compound	symmetry	case	method	remark	result
m-ZrO2	-	Si-vacancy pair (Si_{Zr}–v_{O}), charge -1, spin 1/2, on the O site with 3 Zr at a mean 2.09 Å, about C1 symmetry, nucleus: Zr with 6 O at 2.03 to 2.31 Å and 1 Si at 2.77 Å, 2.77 Å from the atom with the most spin	r2SCAN on HSE06 geometries	-	CQ(⁹¹Zr) -32.1 MHz; net spin within the atom's Voronoi cell 0.181 electrons
uncovered (111) face of iridium	-	C atom (bonded to 3 H and Si; one of 2 alike) of intact adsorbed SiMe2Cl2, coverage 0.98 × 10¹⁴ cm⁻²	r2SCAN on r2SCAN+rVV10 geometries	at best metastable, as a reacted form is lower	net Bader charge of the carbon atom in the ground state -0.80 e; Bader charge of C with the core hole (hole charge included) -1.46 e; core-hole-induced increase in the adsorbate's Bader electron count (overestimates CT) 0.29
a-GaZnO (Ga:Zn = 5:1)	-	Ga atom (bonded to 5 O at 1.90 to 1.98 Å), pristine, quenched model 3	LAK on r2SCAN geometries	such values missed their lab check; a learned potential made the glass	quadrupole interaction constant C_Q of the ⁷¹Ga nucleus -13.9 MHz
α-cristobalite SiO2(101) slab with 4.9 single Si–OH groups per square nanometer of surface	-	reaction La-O-H* + Sn(NMe2)4 → La-O-Sn(NMe2)3* + HNMe2 (next cycle's ligand exchange; following O-H* + LaCp3 → O-La(C5H5)2* + CpH and then O-La(C5H5)2* + H2O → O-La(C5H5)(OH)* + CpH and then O-La(C5H5)(OH)* + H2O → O-La(OH)2* + CpH; the grafted La is bonded to two O and two OH of the surface), simulation cell of area 1.63 nm²	r2SCAN+rVV10	the reference surface relaxed to a lower form; the starting fragment isn't quite the equation's	highest occupied level of the slab relative to the vacuum level before the reaction -6.93 eV; vacuum-referenced LUMO level of the slab prior to the reaction -1.27 eV; outward dipole change Δμ per cell (TS − initial surface) 0.59 e Å
GeSe (amorphous)	-	reaction Ge-Se + NH3 → Ge-NH2 + H-Se of one molecule with one Ge-Se bond, for one 2.51 Å Ge–Se bond selected for low product energy, attacked Ge coordinated by 3 Se, leaving Se by 2 Ge, Ge–Se–Ge angle 101°	r2SCAN on r2SCAN+rVV10 geometries	the same calculation in r2SCAN+rVV10 missed its lab check on reaction energies; a learned potential made the glass; other bonds change too; the attacked bond doesn't fully break	overall reaction energy from the free gas molecule and guest-free glass to the product (negative if downhill) 0.83 eV
uncovered (110) face of copper	-	band of the Mo-O stretch of O bonded to Cu and Mo (one mode per cell) at the reacting site after the step MoO2Cl2 → MoO2Cl* + Cl*, simulation cell of 1.1 nm²	DFT-PBEsol	such values missed their lab check in r2SCAN+rVV10; the product may have lower forms	ν̃_harm 849 cm-1
aminated monoclinic HfO2(001), with 3.8 bridging NH2 and 3.8 bridging OH per nm²	-	O atom (in C6O6W; bonded to C; 3.3 Å above the adsorbate-free surface's top heavy atom; one of 3 alike) of reacted W(CO)6 (turned into C6H2NO6W (with NH2 from the slab, on Hf)), coverage 0.95 per nm²	r2SCAN+rVV10	the surface is metastable, as it has a lower form; other products may be lower	bond distance R(O–C) 1.15 angstrom
uncovered (0001) face of ruthenium	-	band of the skeletal bend at C bonded to O and Ru (mixed with the skeletal bend at Ru bonded to C and 9 Ru; 2 modes per cell) at the reacting site before the step W(CO)5* → W(CO)4* + CO* (earlier: W(CO)6 dissociates at its bond to CO), simulation cell of 1.0 nm²	r2SCAN+rVV10	-	share of the assigned vibration in the band 71 %
wurtzite GaN	P63mc	Al on Ga's site next to Be on Ga's site, charge -1	DFT-r2SCAN	-	atoms-in-molecules (AIM) charge of one nitrogen atom 1.0 Å from the defect's center -1.94 e; atoms-in-molecules (AIM) charge of one nitrogen atom 2.0 Å from the defect's center -1.73 e; average partial charge from Bader analysis of 2 nitrogen atoms 2.5 Å away from the defect center -1.81 e; average partial charge from Bader analysis of 4 gallium atoms 2.7 Å away from the defect center 1.60 e; average partial charge from Bader analysis of 2 nitrogen atoms 3.0 Å away from the defect center -1.73 e; atoms-in-molecules (AIM) charge of one nitrogen atom 3.3 Å from the defect's center -1.80 e
Si0.5Ge0.5(100), with OH on each dimer's Si and H on its Ge, on alternate sides of the row	-	F atom (in C5H2F6O2; bonded to C; one of 6 alike) of reacted hexafluoroacetylacetone (enol) (inserted into a surface Ge-Si bond), coverage 0.82 per nm²	PBEsol ΔSCF on r2SCAN+rVV10 geometries	its lab check passed, but had no case like this; one random arrangement of the alloy; other products may be lower	BE(F 1s) relative to E_vac of the surface prior to adsorption (single-line experimental calibration) 692.37 eV
diamond-cubic Ge	-	substitutional Co dopant, at the measured lattice, charge -2, spin 3/2, about Td symmetry, nucleus: Ge with 4 Ge at 2.44 to 2.46 Å, 3.97 Å from the atom with the most spin, mean of 12 alike	DFT-HSE06	-	net spin within the atom's Voronoi cell 0.015 electrons; l = 0 projected spin population in the atom's PAW sphere 0.003 electrons; integrated p spin density inside the atomic PAW sphere 0.004 electrons; d-orbital spin population in the atom's PAW sphere 0.001 electrons
one H atom on free-standing monolayer 1H-WS2 with two S vacancies, one in each face and as close as they can be	-	-	transition-state theory on r2SCAN+rVV10	not checked against measurements; only between two bound sites, not for getting free; leaving the opening costs more; rough, by a factor of ten or more; no tunnelling	common logarithm of the rate per second of passage over the barrier through the sheet, from where it lands, at 25 °C 2.3; decadic log of the Arrhenius prefactor (s⁻¹) for penetration from where it lands at 25 °C 12.1; common logarithm of the rate per second of passage over the barrier through the sheet, from where it lands, at 400 °C 8.3; decadic log of the Arrhenius prefactor (s⁻¹) for penetration from where it lands at 400 °C 12.7
elementary step HI* → H* + I* on the (110) surface of NiAl terminated by both Al and Ni, pre-covered with 7.5 I per nm²	-	A = 0.94 nm²	harmonic transition-state theory on r2SCAN+rVV10//rev-vdW-DF2	the same calculation in rev-vdW-DF2 missed its lab check on clean surfaces' barriers; the layer rearranges into a higher form than its reference, and a lower one may exist; the barrier may be too high, as the path starts above the reactants' lowest state	log10 of the reverse rate coefficient in s⁻¹ per surface site at 300 °C, for unit coverages of the reacting species 6.8
ZrHfO4	Pc	Fe replacing Hf, N↑ − N↓ equivalent to 5 μB at q = -1 and 4 μB at q = -2	DFT-HSE06	-	(-1/-2) defect level above the top of the valence band 3.37 eV; (-1/-2) defect level below the bottom of the conduction band 2.25 eV
Rh(100) surface carrying 7.0 adsorbed hydrogen atoms per nm², with no termination before adsorption	-	reaction H(g) → H(surface), cell area 1.15 nm²	rev-vdW-DF2//r2SCAN+rVV10	r2SCAN+rVV10 missed its lab check	average reaction energy from zero to this coverage -2.95 eV
amorphous phase of In-Ga-Zn-O with 1:3:6 cation stoichiometry	-	O atom (bonded to 1 Ga and 2 Zn; to 1 In, 1 Ga and 1 Zn without the defect; 1.70 Å from the defect) at an O vacancy (charge +2; the missing O was bonded to 1 Ga and 3 Zn; nearest metals Zn at 2.0 Å, Zn at 2.1 Å, Zn at 2.1 Å, Ga at 2.5 Å and Zn at 3.2 Å)	DFT-r2SCAN	such values missed their lab check; a learned potential made the glass	¹⁷O quadrupolar coupling constant C_Q -5.40 MHz; electric-field-gradient (EFG) asymmetry η 0.50
a-Ga2O3	-	H atom (of a hydroxyl; nearest O at 0.985 and 1.76 Å; its O has Ga at 1.89 Å (which has 4 O), Ga at 2.05 Å (5 O)) at interstitial H (charge -1; as a hydroxyl; nearest metals Ga at 2.3 Å, Ga at 2.3 Å, Ga at 2.4 Å, Ga at 2.5 Å and Ga at 2.9 Å)	LAK on r2SCAN geometries	such values missed their lab check, which had only other elements; a learned potential made the glass; metals trap two of the electrons; includes a lasting rearrangement of the glass	NQCC C_Q for ²H 0.221 MHz; electric-field-gradient (EFG) asymmetry η 0.12
Na2Si2O5 (amorphous)	-	one H2 molecule, at one cell's bottleneck, in a ring of 2 Na, 4 Si and 6 O atoms, centred 2.25 Å from the nearest atom of the undisturbed glass, closest contact H to O 2.10 Å	r2SCAN+rVV10	a learned potential made the glass; one of the path's saddles is unconfirmed, so the barrier may be too low	diffusion jump length λ 3.8 angstrom; largest shift in position of a glass atom from before to after the hop 0.2 angstrom; migration energy Em for that individual jump from its shallower side, computed with coarser settings 0.29 eV; activation energy for that single hop out of the deeper well (coarser computational settings) 0.31 eV
α-Al2O3	R-3c	Si-O pair (Si_{Al}–O_{i}), charge -3, C1 symmetry, atom: the defect's O, with 4 Al and 1 O as neighbours	DFT-r2SCAN	may depend on the cell's size and k-points	highest single-atom vibrational wavenumber with all other atoms frozen 720 cm-1; second-highest vibrational wavenumber from the single-atom partial Hessian (all other atoms frozen) 604 cm-1; lowest principal Einstein frequency of the atom with the rest of the lattice held fixed 542 cm-1
a-InZnO (In:Zn = 2:1)	-	O atom (bonded to 3 In and 1 Zn; 3.86 Å from the defect) at interstitial H (charge -1; as H on metal; nearest metals In at 1.8 Å, In at 1.8 Å, In at 3.2 Å, In at 3.5 Å and In at 3.6 Å)	LAK on r2SCAN geometries	such values missed their lab check; a learned potential made the glass; usually not the lowest form at this charge; includes a lasting rearrangement of the glass	¹⁷O quadrupolar coupling constant C_Q 1.85 MHz
(OH + H)/Si(100)-(2×1) (one pair per dimer, all OH on one side of the row)	-	N atom (in a molecule with no bond to the surface; bonded to N and C; accepting an H bond from O) of intact adsorbed benzotriazole, coverage 0.85 × 10¹⁴ cm⁻²	PBEsol ΔSCF on r2SCAN+rVV10 geometries	its lab check passed, but had no case like this; the surface is metastable, as it has a lower form; less sure, as electrons probably drifted into a level that the hole pulls down	BE(N 1s) relative to E_vac of the surface prior to adsorption (single-line experimental calibration) 404.94 eV
clean NiSi(010) surface (indexed in Pnma with b as the shortest axis)	-	reacted HfI4 (split into HfI2 (on Ni and Si), I (on Ni) and I (on Si)), coverage 0.89 × 10¹⁴ cm⁻²	r2SCAN on r2SCAN+rVV10 geometries	the thin slab distorts; the surface is metastable, as it has a lower form; other products may be lower	Φ_(surface+adsorbate) 4.88 eV
wurtzite ZnO	P63mc	P replacing O, N↑ − N↓ equivalent to 1 μB at q = +6 and 0 μB at q = +5	DFT-HSE06	it has rearranged away from the named sites; the same atoms are lower as another defect; an unsure charge correction; one vibration describes it poorly; such values missed their lab check	Huang-Rhys parameter for charge state +6, from the relaxed geometry of charge state +5 79; effective phonon energy ħΩ in charge state +6, along the +6/+5 configuration coordinate 12 meV; Huang-Rhys parameter for charge state +5, from the relaxed geometry of charge state +6 69; effective phonon energy ħΩ in charge state +5, along the +6/+5 configuration coordinate 12 meV; free-to-bound emission linewidth at 0 K (electron capture in charge state +6) 0.32 eV
ZB GaAs	-	Pd replacing Ga, charge -1, spin 1, about C3v symmetry, nucleus: Ga with 4 As at 2.45 to 2.47 Å, 3.95 Å from the atom with the most spin, mean of 6 alike	DD-PBE0 on HSE06 geometries	the ground state is unsure; sensitive to the k-mesh	net spin within the atom's Voronoi cell 0.025 electrons
cubic CoSi	P213	free-standing (100) nanofilm (thickness 1.75 nm), 32 atomic layers, Co/Si termination on both surfaces, each cut 0.87 Å above the next Co/Si layer, ordered O adlayer on the top surface at 5.2 atoms/nm², T = 300 K, transport along the lower-conductance in-plane <100> direction	PBEsol on rescaled r2SCAN geometries	not checked against measurements	ballistic conductance per unit width at E − EF = -0.2 eV 4.93 G₀/nm; ballistic conductance per unit width at E − EF = -0.1 eV 3.93 G₀/nm; ballistic conductance per unit width at E − EF = +0.1 eV 4.40 G₀/nm; ballistic conductance per unit width at E − EF = +0.2 eV 3.55 G₀/nm
2H-AlN	-	S-Zr pair (S_{N}–Zr_{Al}), minimum-energy configuration at every charge state	DFT-r2SCAN	one charge would lose its carrier to a band; not checked against measurements	acceptor ionization energy (0/-1) 4.95 eV; pressure coefficient of the energy separation from the VBM up to the (0/-1) level 7 meV/GPa; pressure coefficient of the (0/-1) transition level relative to the conduction band, as depth below the CBM 35 meV/GPa
2H-WSe2	P63/mmc	Re on W's site, net spin 0 μB at charge +1 and 1 μB at charge 0	HISS	-	ΔQ (+1/0) 3.51 amu^½ Å; ΔR_max between charge states +1 and 0 0.17 angstrom
amorphous phase of In-Ga-Zn-O with 3:2:1 cation stoichiometry	-	O atom (bonded to 1 In and 2 Ga; to 2 In and 2 Ga without the defect; 2.35 Å from the defect) at an O vacancy (charge +2; the missing O was bonded to 1 In, 1 Ga and 1 Zn; nearest metals Ga at 2.1 Å, Zn at 2.1 Å, In at 2.2 Å, Ga at 3.1 Å and Ga at 3.3 Å)	DFT-r2SCAN	not checked against measurements; a learned potential made the glass; without the cell's charged background, about 0.2 eV higher per unit of positive charge; with the core hole its sign may differ	O 1s XPS binding energy shift (initial-state approximation) referenced to the mean of all O sites in the defect-free film 0.27 eV; initial-state ΔBE(O 1s) vs. the same atom without the defect 0.28 eV
free-standing (100) slab of polar orthorhombic (Pca21) Hf0.5Zr0.5O2 with 6 cation layers	-	polar axis c, Hf and Zr in alternating planes, 1×2 cell, bare, doped with 2 In for Hf and 1 O vacancy per 51 Å² cell, dopants in the second cation layer at the face with the lower vacuum level before doping	one-shot HSE06 on r2SCAN+rVV10 orbitals and geometries	not checked against measurements	ΔE_sol per In, C-type In2O3 → m-HfO2 0.672 eV per In
C-doped AlP (F-43m, 7.6×10²⁰ cm⁻³, 3.12% of P sites substituted)	-	regularly spaced neutral dopants, constrained to the pristine r2SCAN cell, no SO coupling	DFT-r2SCAN	not checked against measurements	EV − EF (undoped host with the same number of holes in jellium) 0.129 eV
a-InGaO (In:Ga = 1:2)	-	Ga atom (bonded to 4 O; 3.67 Å from the defect) at an O vacancy holding one H (charge -1; as H on metal; the missing O was bonded to 3 Ga; nearest metals Ga at 2.0 Å, Ga at 2.0 Å, Ga at 2.6 Å, In at 3.2 Å and Ga at 3.3 Å)	LAK on r2SCAN geometries	such values missed their lab check; a learned potential made the glass; metals trap two of the electrons, and in HSE06 such forms are almost never as stable as charge +1	quadrupole interaction constant C_Q of the ⁷¹Ga nucleus -18.6 MHz
dissociation of adsorbed CH3CH2OH into adsorbed CH2CH2OH and H on PF3-precovered Mo(110) (3.6 PF3 per nm²)	-	A = 1.12 nm²	r2SCAN+rVV10//rev-vdW-DF2	the same calculation in rev-vdW-DF2 missed its lab check on clean surfaces' barriers; any barrier to entering the layer is left out	Ea,app (from the gas-phase reactant) -0.73 eV